Calculated properties

* U$_2$Ru$_3$Si$_5$ (space group C2/c): r²SCAN mean Bader charge (U) 1.57 e, mean Bader charge (Ru) -1.09 e, mean Bader charge (Si) 0.03 e
* Zr3NiIr2Zn2In (space group Amm2): r²SCAN absorption of a small sphere in water (400 to 700 nm) 13 μm²/μm³, absorption of a small sphere in water (700 to 1350 nm) 5.6 μm²/μm³